{"compound": "ferroelectric orthorhombic HfO2", "system": "iron hopping between interstitial positions, path: the lowest for long-range travel along one line, charge +3", "method": "HSE06", "remark": "a change of spin could lower the barrier; not checked against measurements", "migration barrier [eV]": 3.38}
{"compound": "diffusion of the Si vacancy along the coincidence interface of B20 CoSi(001) with TiN(001)", "system": "periodic interface cell with 4:9 surface cells, 0° between the lattices, TiN strain -2.4% × -2.4%", "method": "r2SCAN", "remark": "this method missed its lab check; an idealized interface; the host has moments that may be an artifact; not relaxed in its magnetic state; the interface was relaxed in a higher electronic state", "migration barrier (along [100]) [eV]": 1.58, "migration barrier (along [010]) [eV]": 1.58, "migration barrier in the easiest direction minus the bulk's [eV]": 0.50, "migration barrier in the easiest direction minus the bulk's, plus the segregation energy [eV]": -0.66}
{"compound": "trigonal W2C", "space_group": "No. 162", "system": "ruthenium hopping between interstitial positions", "method": "HSE06 on r²SCAN geometries", "remark": "not checked against measurements; a hybrid on so coarse a k-mesh is unreliable in a metal", "migration barrier (within the (001) plane) [eV]": 0.77}
{"compound": "hexagonal TiB2", "space_group": "No. 191", "system": "vacancy-assisted nickel migration, on the Ti sublattice, in a pair with one Ti vacancy", "method": "PBEsol on r²SCAN geometries", "remark": "not checked against measurements; an upper bound; activation energies built on it missed their lab check", "migration barrier (within the (001) plane) [eV]": 4.92, "upper bound on the migration barrier (in all three dimensions) [eV]": 8.74, "top of the highest hop in which the guest moves (above the lowest guest-vacancy pair) [eV]": 1.57}
{"compound": "diamond cubic Si", "space_group": "Fd-3m", "system": "In migration by the vacancy mechanism, path: the lowest for long-range travel, on Si's site, paired with a vacancy of Si, charge 0", "method": "r2SCAN", "migration barrier [eV]": 2.30}
{"compound": "tetragonal Ti2CN", "space_group": "No. 141", "system": "cobalt hopping between interstitial positions, ordered phase of the alloy", "method": "r2SCAN", "remark": "not checked against measurements", "migration barrier (along [100]) [eV]": 0.92, "migration barrier (in all three dimensions) [eV]": 1.26, "solution energy at the highest saddle (against bulk Co) [eV]": 6.47}
{"compound": "anatase TiO2", "space_group": "No. 141", "system": "tungsten–vacancy pair moving on the titanium sublattice, path: the lowest for long-range travel along one line, charge -2", "method": "HSE06", "remark": "not checked against measurements", "migration barrier [eV]": 2.86, "migration volume (positive if pressure raises the barrier) [Å³]": 2.5, "slope of the migration barrier with tensile biaxial strain in the (001) plane [meV/%]": 225, "slope of the migration barrier with tensile strain under uniaxial stress along [100] (minimum over orientations) [meV/%]": 66, "slope of the migration barrier with tensile strain under uniaxial stress along [100] (maximum over orientations) [meV/%]": 112}
{"compound": "tetragonal WSi2", "space_group": "No. 139", "system": "cobalt hopping between interstitial positions", "method": "RPBE on r²SCAN geometries", "remark": "not checked against measurements", "migration barrier (along [001]) [eV]": 3.72, "upper bound on the migration barrier (in all three dimensions) [eV]": 3.78}
{"compound": "diffusion of the Ni self-interstitial along the (110) twin boundary in MnP-type NiSi", "method": "PBEsol", "remark": "not checked against measurements", "migration barrier (along [001]) [eV]": 1.27}
{"compound": "diffusion of the Co vacancy along the Σ5 (310)[001] symmetric tilt grain boundary in fluorite CoSi2", "method": "PBEsol", "remark": "not checked against measurements", "migration barrier (along [001]) [eV]": 2.57, "migration barrier (along [1-30]) [eV]": 3.35, "migration barrier in the easiest direction minus the bulk's [eV]": 0.01, "migration barrier in the easiest direction minus the bulk's, plus the segregation energy [eV]": -1.01}
{"compound": "Nb", "space_group": "Im-3m", "system": "Mn migration by the vacancy mechanism, path: the lowest for long-range travel, on Nb's site, paired with a vacancy of Nb", "method": "PBEsol", "remark": "an unconfirmed saddle", "migration barrier [eV]": 1.40}
{"compound": "Zr3Al", "space_group": "Pm-3m", "system": "interstitial Zr", "method": "r2SCAN", "remark": "this method missed its lab check on diffusion in compounds; its lowest form is Zr on Al's site plus Al interstitial", "migration barrier [eV]": 0.70, "activation energy of diffusion, formation plus migration (stoichiometric crystal at 300 °C) [eV]": 4.93, "migration barrier counted from the lowest metastable state on its path [eV]": 0.64}
{"compound": "diffusion of the interstitial Cu in bulk rock-salt TiN", "method": "r2SCAN", "remark": "not checked against measurements", "migration barrier [eV]": 1.21}
{"compound": "cubic TaC", "space_group": "No. 225", "system": "molybdenum hopping between interstitial positions", "method": "r2SCAN", "remark": "not checked against measurements", "migration barrier (in all three dimensions) [eV]": 0.53, "solution energy at the highest saddle (against bulk Mo) [eV]": 11.33}
{"compound": "C54 TiSi2", "space_group": "No. 70", "system": "carbon hopping between interstitial positions, path: the lowest for long-range travel along one line", "method": "r2SCAN", "remark": "not checked against measurements", "migration barrier [eV]": 1.01}
{"compound": "adsorbed Si atom on Si-terminated RhSi(001) (MnP structure)", "system": "lowest-energy termination, no surface reconstruction", "method": "r2SCAN", "remark": "this method missed its lab check on pure metals' adatoms; its lowest form is Si vacancy plus 2 × Si adatom; a lower form of the defect may exist; this ideal face wouldn't be stable in equilibrium", "migration barrier (along [010]) [eV]": 0.97, "migration barrier counted from the lowest metastable state on its path (along [010]) [eV]": 0.84}
{"compound": "monoclinic Ga2O3", "system": "fluorine–vacancy pair moving on the oxygen sublattice, path: the lowest for long-range travel along one line, charge +3", "method": "PBEsol", "remark": "the pair may not be bound; not checked against measurements", "migration barrier [eV]": 1.24}
{"compound": "face-centered cubic Au", "system": "hydrogen hopping between interstitial positions, path: the lowest for long-range travel", "method": "RPBE", "migration barrier [eV]": 0.14}
{"compound": "Ta", "space_group": "Im-3m", "system": "Ru migration by the vacancy mechanism, path: the lowest for long-range travel, on Ta's site, paired with a vacancy of Ta", "method": "PBEsol", "migration barrier [eV]": 1.86}
{"compound": "cubic Al3Sc", "space_group": "No. 221", "system": "vacancy-assisted magnesium migration, on the Al sublattice, in a pair with one Al vacancy", "method": "RPBE on r²SCAN geometries", "remark": "not checked against measurements; activation energies built on it missed their lab check", "migration barrier (in all three dimensions) [eV]": 0.92, "top of the highest hop in which the guest moves (above the lowest guest-vacancy pair) [eV]": 0.64}
{"compound": "Ti5Si3", "space_group": "P63/mcm", "system": "Ru migration by the interstitial mechanism", "method": "RPBE on r²SCAN geometries", "remark": "not checked against measurements", "migration barrier (along [001]) [eV]": 0.38, "migration barrier (in all three dimensions) [eV]": 2.92, "solution energy at the highest saddle (against bulk Ru) [eV]": 1.48}
{"compound": "hexagonal Ti3SiC2", "space_group": "No. 194", "system": "cobalt hopping between interstitial positions", "method": "HSE06 on r²SCAN geometries", "remark": "not checked against measurements; a hybrid on so coarse a k-mesh is unreliable in a metal", "migration barrier (within the (001) plane) [eV]": 0.67}
{"compound": "diffusion of the Si vacancy along the Σ11 (113)[1-10] symmetric tilt grain boundary in fluorite NiSi2", "method": "RPBE", "remark": "not checked against measurements", "migration barrier (along [1-10]) [eV]": 0.50, "migration barrier (along [33-2]) [eV]": 1.70, "migration barrier in the easiest direction minus the bulk's [eV]": -0.70, "migration barrier in the easiest direction minus the bulk's, plus the segregation energy [eV]": -1.20}
{"compound": "sapphire (Al2O3)", "system": "hydrogen hopping between interstitial positions, path: the lowest for long-range travel, charge -1", "method": "HSE06", "remark": "not checked against measurements", "migration barrier [eV]": 1.41, "migration volume (positive if pressure raises the barrier) [Å³]": 2.3, "slope of the migration barrier with tensile biaxial strain in the (001) plane [meV/%]": 13, "slope of the migration barrier with tensile strain under uniaxial stress along [100] (minimum over orientations) [meV/%]": -112, "slope of the migration barrier with tensile strain under uniaxial stress along [100] (maximum over orientations) [meV/%]": 63}